When orthorhombic potassium germanium chloride (KGeCl3) [P212121] is calculated with DD-r2SCANH with spin-orbit coupling, the bandgap difference (lowest direct − fundamental, DD-r2SCANH) is 0.01 eV.
We ran DD-r2SCANH with spin-orbit coupling on orthorhombic Sr5CaAl2O8F2 [Fmm2] and found that its bandgap difference (lowest direct − fundamental, DD-r2SCANH) is 0.42 eV.
When rhombohedral CaPb2TeO6 [R-3] is calculated with DD-r2SCANH with spin-orbit coupling, the bandgap difference (lowest direct − fundamental, DD-r2SCANH) is 0.00 eV.
When monoclinic La2Be2TiO7 [C2/c] is calculated with DD-r2SCANH with spin-orbit coupling, the bandgap difference (lowest direct − fundamental, DD-r2SCANH) is 0.00 eV.
We ran DD-r2SCANH with spin-orbit coupling on orthorhombic BeGeN2 [Pna21] and found that its bandgap difference (lowest direct − fundamental, DD-r2SCANH) is 0.00 eV.
When monoclinic RbBi2F7 [C2/m] is calculated with DD-r2SCANH with spin-orbit coupling, the bandgap difference (lowest direct − fundamental, DD-r2SCANH) is 0.23 eV.
When cubic Cs2TlAlH6 [Fm-3m] is calculated with DD-r2SCANH with spin-orbit coupling, the bandgap difference (lowest direct − fundamental, DD-r2SCANH) is 0.42 eV.
We ran DD-r2SCANH with spin-orbit coupling on trigonal Ga2Al4O9 [P-3c1] and found that its bandgap difference (lowest direct − fundamental, DD-r2SCANH) is 0.04 eV.
When orthorhombic lanthanum metaphosphate (LaP3O9) [C2221] is calculated with DD-r2SCANH with spin-orbit coupling, the bandgap difference (lowest direct − fundamental, DD-r2SCANH) is 0.00 eV.
We ran DD-r2SCANH on monoclinic scandium metaphosphate (ScP3O9) [Cc] and found that its bandgap difference (lowest direct − fundamental, DD-r2SCANH) is 0.00 eV.
We ran DD-r2SCANH on monoclinic NaB2F7 [C2] and found that its bandgap difference (lowest direct − fundamental, DD-r2SCANH) is 0.00 eV.
When tetragonal CaGeF6 [P42/mcm] is calculated with DD-r2SCANH with spin-orbit coupling, the bandgap difference (lowest direct − fundamental, DD-r2SCANH) is 0.00 eV.
We ran DD-r2SCANH with spin-orbit coupling on monoclinic Sr2CdWO6 [C2/m] and found that its bandgap difference (lowest direct − fundamental, DD-r2SCANH) is 0.07 eV.
When tetragonal Sr2ScO3Cl [P4/nmm] is calculated with DD-r2SCANH with spin-orbit coupling, the bandgap difference (lowest direct − fundamental, DD-r2SCANH) is 0.30 eV.
We ran DD-r2SCANH with spin-orbit coupling on zinc silicate phase II and found that its bandgap difference (lowest direct − fundamental, DD-r2SCANH) is 0.07 eV.
When monoclinic lithium metatitanate is calculated with DD-r2SCANH, the bandgap difference (lowest direct − fundamental, DD-r2SCANH) is 0.20 eV.
We ran DD-r2SCANH with spin-orbit coupling on tetragonal scheelite bismuth vanadate [I41/a] and found that its bandgap difference (lowest direct − fundamental, DD-r2SCANH) is 0.08 eV.
We ran DD-r2SCANH on monoclinic vanadium pentoxide (V2O5) [C2/m] and found that its bandgap difference (lowest direct − fundamental, DD-r2SCANH) is 0.41 eV.
When orthorhombic Ca2CO4 [Pnma] is calculated with DD-r2SCANH, the bandgap difference (lowest direct − fundamental, DD-r2SCANH) is 0.00 eV.
We ran DD-r2SCANH with spin-orbit coupling on orthorhombic Li4MgSe3 [Imm2] and found that its bandgap difference (lowest direct − fundamental, DD-r2SCANH) is 0.15 eV.
When monoclinic CsAgCl2 [P2/m] is calculated with DD-r2SCANH with spin-orbit coupling, the bandgap difference (lowest direct − fundamental, DD-r2SCANH) is 0.32 eV.
We ran DD-r2SCANH with spin-orbit coupling on trigonal LuCuSe2 [P3m1] and found that its bandgap difference (lowest direct − fundamental, DD-r2SCANH) is 0.45 eV.
We ran DD-r2SCANH with spin-orbit coupling on CsNaS [P4/nmm] and found that its bandgap difference (lowest direct − fundamental, DD-r2SCANH) is 0.11 eV.
We ran DD-r2SCANH with spin-orbit coupling on orthorhombic Bi2GeO5 [Cmc21] and found that its bandgap difference (lowest direct − fundamental, DD-r2SCANH) is 0.17 eV.
We ran DD-r2SCANH with spin-orbit coupling on monoclinic Sr2NiH4 [C2/c] and found that its bandgap difference (lowest direct − fundamental, DD-r2SCANH) is 0.02 eV.
When Ca2Zn2P2Te [R-3m] is calculated with DD-r2SCANH with spin-orbit coupling, the bandgap difference (lowest direct − fundamental, DD-r2SCANH) is 0.01 eV.
We ran DD-r2SCANH with spin-orbit coupling on tetragonal zinc thioaluminate (ZnAl2S4) [I-4] and found that its bandgap difference (lowest direct − fundamental, DD-r2SCANH) is 0.03 eV.
We ran DD-r2SCANH with spin-orbit coupling on cubic perovskite strontium zirconate and found that its bandgap difference (lowest direct − fundamental, DD-r2SCANH) is 0.36 eV.
We ran DD-r2SCANH on Be(BF4)2 [P-4] and found that its bandgap difference (lowest direct − fundamental, DD-r2SCANH) is 0.06 eV.
We ran DD-r2SCANH on cubic beryllium oxide (BeO) [Fm-3m] and found that its bandgap difference (lowest direct − fundamental, DD-r2SCANH) is 0.32 eV.
We ran DD-r2SCANH with spin-orbit coupling on cubic Cs2SrCaBr6 [Fm-3m] and found that its bandgap difference (lowest direct − fundamental, DD-r2SCANH) is 0.00 eV.
We ran DD-r2SCANH on tetragonal magnesium orthotitanate and found that its bandgap difference (lowest direct − fundamental, DD-r2SCANH) is 0.00 eV.